Simulation summary

[transition-state theory on optB88-vdW//r2SCAN+rVV10] clean W(110), tetraisopropoxohafnium adsorbed on a full inhibitor layer of acetic acid (bound by AcOH → C2H3O2* + ½ H2; 7.4 per nm²), 1.48 nm² cell (remark: not checked against measurements; with estimated vibrations): Arrhenius activation energy of molecular desorption (250 °C) = 1.05 eV, log10 of the rate constant of molecular desorption in s⁻¹ (150 °C) = 7.4, log10 of the rate constant of molecular desorption in s⁻¹ (250 °C) = 9.8, log10 of the rate constant of molecular desorption in s⁻¹ (350 °C) = 11.4
[transition-state theory on ωB97M-V//r2SCAN+rVV10] amorphous SiO2 with 4.1 OH per nm², (2,4-dimethylpentadienyl)(ethylcyclopentadienyl)ruthenium adsorbed on a full inhibitor layer of butylphosphonic acid (bound by BuPO3H2 + OH* → PC4H10O3* + H2O; 3.4 per nm²), 1.45 nm² cell (remark: not checked against measurements; one patch of a glass that a learned potential made; the slab has a lower form; with estimated vibrations): Arrhenius activation energy of molecular desorption (250 °C) = 0.76 eV, log10 of the rate constant of molecular desorption in s⁻¹ (150 °C) = 9.8, log10 of the rate constant of molecular desorption in s⁻¹ (250 °C) = 11.6, log10 of the rate constant of molecular desorption in s⁻¹ (350 °C) = 12.8
[transition-state theory on r2SCAN+rVV10] a-Si3N4 with an areal density of 4.3 per nm² for NH2 and 4.3 per nm² for NH, HfCl4 adsorbed on a full inhibitor layer of butanoic acid (bound by nPrCOOH + NH2* → C4H7O2* + NH3; 4.3 per nm²), less one molecule per cell,, 1.16 nm² cell (remark: not checked against measurements; one patch of a glass that a learned potential made; the slab has a lower form; with estimated vibrations): Arrhenius activation energy of molecular desorption (250 °C) = 1.52 eV, log10 of the prefactor of molecular desorption in s⁻¹ (250 °C) = 17.8, log10 of the rate constant of molecular desorption in s⁻¹ (150 °C) = -0.3, log10 of the rate constant of molecular desorption in s⁻¹ (250 °C) = 3.2, log10 of the rate constant of molecular desorption in s⁻¹ (350 °C) = 5.5
[transition-state theory on r2SCAN+rVV10] pristine TiN(100), MoF6 adsorbed on a full inhibitor layer of ethanol (bound by EtOH → C2H5O* + ½ H2; 6.7 per nm²), 1.78 nm² cell (remark: not checked against measurements; each molecule is taken to wait as the bound ion; it binds more strongly between the inhibitors; its electronic state is in doubt; the adsorbed precursor is ionized, so this holds only at about one per cell; with estimated vibrations): Arrhenius activation energy of molecular desorption (400 °C) = 1.44 eV, log10 of the prefactor of molecular desorption in s⁻¹ (400 °C) = 15.3, log10 of the rate constant of molecular desorption in s⁻¹ (250 °C) = 1.4, log10 of the rate constant of molecular desorption in s⁻¹ (400 °C) = 4.6, log10 of the rate constant of molecular desorption in s⁻¹ (550 °C) = 6.5
[transition-state theory on rev-vdW-DF2//r2SCAN+rVV10] bare Ru(0001), WF6 adsorbed, 1.01 nm² cell (remark: this method missed its lab check on desorption): Arrhenius activation energy of molecular desorption (250 °C) = 0.53 eV, log10 of the rate constant of molecular desorption in s⁻¹ (150 °C) = 10.6, log10 of the rate constant of molecular desorption in s⁻¹ (250 °C) = 11.8, log10 of the rate constant of molecular desorption in s⁻¹ (350 °C) = 12.6
[transition-state theory on r2SCAN+rVV10] clean Mo(110), Mo(C6H6)2 adsorbed on a full inhibitor layer of bis(dimethylamino)dimethylsilane (bound by SiMe2(NMe2)2 → SiC6H17N2* + ½ H2; 2.0 per nm²), less one molecule per cell,, 1.54 nm² cell (remark: not checked against measurements; a structure isn't fully relaxed; its electronic state is in doubt; the inhibitors move aside, over an unknown barrier; with estimated vibrations): Arrhenius activation energy of molecular desorption (250 °C) = 2.85 eV, log10 of the prefactor of molecular desorption in s⁻¹ (250 °C) = 17.8, log10 of the rate constant of molecular desorption in s⁻¹ (150 °C) = -16.2, log10 of the rate constant of molecular desorption in s⁻¹ (250 °C) = -9.6, log10 of the rate constant of molecular desorption in s⁻¹ (350 °C) = -5.3
[transition-state theory on optB88-vdW//r2SCAN+rVV10] amorphous Al2O3 with 7.2×10¹⁴ OH/cm², HfCl4 adsorbed, 1.11 nm² cell (remark: not checked against measurements; includes a surface proton's move; one patch of a glass that a learned potential made; the slab has a lower form): Arrhenius activation energy of molecular desorption (250 °C) = 2.22 eV, log10 of the rate constant of molecular desorption in s⁻¹ (150 °C) = -8.2, log10 of the rate constant of molecular desorption in s⁻¹ (250 °C) = -3.1, log10 of the rate constant of molecular desorption in s⁻¹ (350 °C) = 0.3, log10 of the rate constant of molecular desorption in s⁻¹ (450 °C) = 2.8